| crystal | case | functional | remark | result |
|---|---|---|---|---|
| Si(100)-(2×1), with one H on each dimer atom | Ta atom (bonded to H and 5 Cl) of intact adsorbed TaCl5, coverage 0.85 per nm² | r2SCAN ΔSCF on r2SCAN+rVV10 geometries | its lab check passed, but had no case like this; its calibration, in a metal, may not carry over; less sure, as electrons probably drifted into a level that the hole pulls down; less sure for a transition metal in a compound | tantalum 4f7/2 ionisation energy referred to the adsorbate-free surface's vacuum level after calibration against a single measured line 31.65 eV |
| distorted, bare (100) slab of cubic TaN | surface Ta atom (bonded to 5 N, and to Cl of the adsorbate; 0.6 Å below the adsorbate-free surface's top heavy atom) beside reacted Cl2 (split into 2 × Cl (on Ta)), areal coverage of 0.65 per square nanometer | RPBE ΔSCF on r2SCAN+rVV10 geometries | its lab check passed, but had no case like this; the thin slab distorts; the surface is metastable, as it has a lower form; the slab is probably too thin, so it may be 0.4 eV off; its calibration, in a metal, may not carry over; other products may be lower | Ta 4f7/2 core-level binding energy relative to EF (calibrated against one experimental peak) 23.65 eV |
| bare a-InGaZnO₄ | Ta atom (bonded to 5 N, and to O of the surface) of intact adsorbed Ta(NMe2)5, areal coverage of 0.86 per square nanometer | r2SCAN ΔSCF on r2SCAN+rVV10 geometries | its lab check passed, but had no case like this; one small patch, and a learned potential made the glass; partly dissociated, with a bond stretched by over 18%; its calibration, in a metal, may not carry over; at best metastable, as a reacted form is lower; a bond of the surface opens; less sure for a transition metal in a compound | tantalum 4f7/2 ionisation energy referred to the adsorbate-free surface's vacuum level after calibration against a single measured line 30.67 eV |
| gaseous pentaethoxotantalum (Ta(OEt)5) | Ta atom (bonded to 5 O), gas phase, single molecule | RPBE ΔSCF on r2SCAN+rVV10 geometries | its lab check passed, but lacked some of these elements; its calibration, in a metal, may not carry over; less sure for a transition metal in a compound | Ta 4f7/2 XPS binding energy on the vacuum scale with single-line experimental calibration 30.68 eV |
| hydroxylated α-Al₂O₃(0001) termination with 15.3 μ-OH/nm² | Ta atom (bonded to 5 F, and to O of the surface) of intact adsorbed TaF5, areal coverage of 0.73 per square nanometer | r2SCAN ΔSCF on r2SCAN+rVV10 geometries | its lab check passed, but had no case like this; its calibration, in a metal, may not carry over; a bond of the surface opens; less sure, as electrons probably drifted into a level that the hole pulls down; less sure for a transition metal in a compound | tantalum 4f7/2 ionisation energy referred to the adsorbate-free surface's vacuum level after calibration against a single measured line 32.75 eV |
| clean (010) face of orthorhombic NiSi (Pnma, shortest axis b) | Ta atom (in Cl3Ta; bonded to 3 Cl, and to Si and 2 Ni of the surface) of reacted TaCl5 (split into Cl3Ta (on Ni and Si) and 2 × Cl (on Si)), areal coverage of 0.89 per square nanometer | r2SCAN ΔSCF on r2SCAN+rVV10 geometries | its lab check passed, but had no case like this; the thin slab distorts; the surface is metastable, as it has a lower form; its calibration, in a metal, may not carry over; other products may be lower; less sure for a transition metal in a compound | Ta 4f7/2 core-level binding energy relative to EF (calibrated against one experimental peak) 24.38 eV |
| α-cristobalite SiO2(101) with 2.4 OSiMe3 and 2.4 OH per nm² | Ta atom (bonded to 5 Cl, and to O of the surface) of intact adsorbed TaCl5, coverage 0.61 per nm² | r2SCAN ΔSCF on r2SCAN+rVV10 geometries | its lab check passed, but had no case like this; one of several forms of this termination; its calibration, in a metal, may not carry over; less sure, as electrons probably drifted into a level that the hole pulls down; less sure for a transition metal in a compound | tantalum 4f7/2 ionisation energy referred to the adsorbate-free surface's vacuum level after calibration against a single measured line 32.18 eV |
| Ru(0001), with a quarter layer of O in hcp hollows (2×2) | Ta atom (bonded to 5 Cl, and to O of the surface) of intact adsorbed TaCl5, coverage 0.99 per nm² | PBEsol ΔSCF on r2SCAN+rVV10 geometries | its lab check passed, but had no case like this; its calibration, in a metal, may not carry over; less sure for a transition metal in a compound | Ta 4f7/2 core-level binding energy relative to EF (calibrated against one experimental peak) 24.39 eV |
| bare Ta(110) surface | surface Ta atom (bonded to 10 Ta, and to O of the adsorbate; level with the adsorbate-free surface's top heavy atom; one of 2 alike) beside reacted MeOH (split into CH3O (on Ta) and H (on Ta)), areal coverage of 0.81 per square nanometer | PBEsol ΔSCF on r2SCAN+rVV10 geometries | other products may be lower | Ta 4f7/2 core-level binding energy relative to EF (calibrated against one experimental peak) 22.03 eV; Ta 4f7/2 relative binding energy (substrate line set to zero) 0.46 eV |
| (2×2) phase of fcc-site O on Ir(111) at 1/4 ML coverage | Ta atom (in Cl4Ta; bonded to 4 Cl, and to O and 2 Ir of the surface) of reacted TaCl5 (split into Cl4Ta (on Ir and O) and Cl (on Ir)), areal coverage of 0.98 per square nanometer | RPBE ΔSCF on r2SCAN+rVV10 geometries | its lab check passed, but had no case like this; its calibration, in a metal, may not carry over; other products may be lower; less sure for a transition metal in a compound | Ta 4f7/2 core-level binding energy relative to EF (calibrated against one experimental peak) 24.13 eV |
| gaseous (tert-butylimido)tris(ethylmethylamido)tantalum (Ta(NtBu)(NEtMe)3) | Ta atom (bonded to 4 N), gas phase, single molecule | r2SCAN ΔSCF on r2SCAN+rVV10 geometries | its lab check passed, but lacked some of these elements; its calibration, in a metal, may not carry over; less sure for a transition metal in a compound | Ta 4f7/2 XPS binding energy on the vacuum scale with single-line experimental calibration 28.94 eV |
| clean (001)-oriented C54 TiSi₂ surface | Ta atom (bonded to 5 Cl, and to 2 Si and 2 Ti of the surface) of intact adsorbed TaCl5, areal coverage of 0.64 per square nanometer | PBEsol ΔSCF on r2SCAN+rVV10 geometries | its lab check passed, but had no case like this; the thin slab distorts; the surface is metastable, as it has a lower form; its calibration, in a metal, may not carry over; at best metastable, as a reacted form is lower; less sure for a transition metal in a compound | Ta 4f7/2 core-level binding energy relative to EF (calibrated against one experimental peak) 23.43 eV |